Crystal; System; Theory; Remark; Result
In2O3 (cubic, Ia-3) with 4.17% F occupancy of the O sublattice (1.9×10²¹ cm⁻³); host at its undoped r2SCAN lattice constants, with an ordered array of neutral impurities; r²SCAN; not checked against measurements; "average linear lattice strain if the cell were allowed to relax 0.430 %; (Δa/a)/N_dopant 2.25 Å^3; computed energy gap change attributable purely to doping-induced lattice strain -0.073 eV"
4H-SiC; B_Si-O_i associate, 4H polytype, charge 0, spin 1/2, on the hexagonal site of Si, about C1 symmetry, nucleus: Si with 4 C at 1.87 to 1.89 Å, 4.52 Å from the atom with the most spin; DD-PBE0 on HSE06 geometries; the isotropic part lacks core polarization; "A_iso(²⁹Si) -10.5 MHz; A_dip(²⁹Si) (A∥ = A_iso + 2A_dip) -1.62 MHz"